Calculated properties

Compound	Case	Method	Remark	Result
C2H6 on the hydroxylated (001) facet of anatase-phase TiO2 carrying 4.7 terminal OH groups per nm²	adsorbed as the whole molecule, 0.78 per square nanometre	r2SCAN+rVV10	the real surface's reconstruction is left out	shortest adsorbate-surface H(ads)···Ti(surf) contact (non-bonded) 3.06 Å; largest change in C-H bond length on adsorption 0.003 Å; maximum change in C–C bond length upon adsorption 0.000 Å
SiMe4 adsorbed on TiN(111), with a full layer of O in the places of the next N	adsorbed as the whole molecule, 1.08 per square nanometre	r2SCAN+rVV10	an idealized termination	shortest adsorbate-surface H(ads)···Ti(surf) contact (non-bonded) 3.46 Å